crystal	space group	system	theory	remark	result
Cs2YScSe4	P-3m1	keeping the Cs2YScS4 lattice	DFT-LDA	-	mean electron mass 0.46 m_e
Co4Pd5In	P4/mmm	-	PBEsol+DMFT	-	largest lasting moment of a d shell in the paramagnet 1.870 μB; largest instantaneous moment of a d shell 1.979 μB
HfNb2Sn	P21/m	-	PET-OMat-S (machine-learned potential)	-	lowest optical phonon at the zone centre (negative if imaginary) 50.07 cm⁻¹
MoCo2Al	Fm-3m	-	DFT (PBEsol)	-	density of states within about 0.2 eV of the Fermi level 1.208 states/eV per atom; mean Fermi velocity 2.054 10⁵ m/s; shear modulus (Hill average) 68.34 GPa; Young's modulus (Hill average) 185.6 GPa; elastic constant C11 251.7 GPa; elastic constant C12 201.4 GPa
MgSc2HfN4	P2/m	-	SOGGA	-	volume 11 Å³/atom
Zr2MoSi2	C2/m	-	MACE-MPA-0 (machine-learned potential)	-	energy of formation -0.7 eV/atom
V5Pd	C2/m	-0.75% biaxial strain in the (001) plane	optPBE-vdW	-	density of states within about 0.2 eV of the Fermi level 0.949 states/eV per atom
Mg5ZnSe3Te3	P3m1	-	DFT (PBEsol)	-	volume 29 Å³/atom
Ga3N2P	Cmc2_1	-	HSE12s	-	computed band gap 3.1 eV
ZnP2	R3m	+1% (11-20) biaxial strain	BEEF-vdW	-	density of states within about 0.2 eV of the Fermi level 0.359 states/eV per atom; mean Fermi velocity 8.609 10⁵ m/s
Mn2Pt3Ni2	R3m	-	MACE-MPA-0 (machine-learned potential)	without LO-TO splitting	top optical phonon 244 cm-1
CaAg6Pb2	P4/mmm	-	DFT (PBEsol)	doubtful: the k-mesh, or the interpolation on it, may be too coarse	density of states within about 0.2 eV of the Fermi level 0.358 states/eV per atom
TiVN2	R-3m	uniaxial [11-20] strain of -2.4%	r2SCAN meta-GGA	-	density of states within about 0.2 eV of the Fermi level 0.524 states/eV per atom; mean Fermi velocity 4.845 10⁵ m/s; energy relative to the unstrained cell 8.278 meV/atom; uniaxial stress, positive in tension -11.91 GPa
HoLa2O4Cl	P4/mmm	-	SevenNet-0 (machine-learned potential)	-	energy of formation -3.3 eV/atom
LaSm3N4	Pm-3m	-	HSE06 hybrid DFT	-	largest spin moment on one atom 4.970 μB
Cd4MnPd5	P4/mmm	-	SevenNet-l3i5 (machine-learned potential)	not the ground state	elastic constant C44 43.57 GPa; Poisson's ratio (Hill average) 0.386; longitudinal speed of sound in a polycrystal 3.824 km/s; transverse speed of sound in a polycrystal 1.646 km/s; elastic Debye temperature 214.6 K
LaBaO2Br	I4mm	on the lattice of LaPbO2Br	HSE06 hybrid DFT	-	computed band gap 4.6 eV
Sc3NiZn2	P-3m1	at 12 GPa	r2SCAN meta-GGA	-	volume 16 Å³/atom
KHSe	P2_1/m	keeping the RbHSe lattice	PBE0	-	bulk modulus 6 GPa
CdSbTe2Cl	C2/m	-	HSE12	-	transverse speed of sound in a polycrystal 1.459 km/s; elastic Debye temperature 151.8 K
WV2MoSe8	Cm	-2.4% (100) biaxial strain	r2SCAN+D3(BJ)	-	computed band gap 0.0 eV
Cu2Cr3NbS8	R-3m	-	r2SCAN+rVV10	-	density of states within about 0.4 eV of the Fermi level 0.207 states/eV per atom; spin polarisation near the Fermi level 20.10 %; largest spin moment on one atom 2.846 μB
PdSeBr	C2/m	keeping the PdSBr lattice	GW (G0W0@HSE06)	-	computed smallest direct gap 2.420 eV
FeAlSn	I4mm	ε_biax = +2.25% in the (001) plane, all other strains zero	DFT (PBEsol)	-	orbital moment of the most magnetic element 0.044 μB; mean in-plane stress, positive in tension 5.640 GPa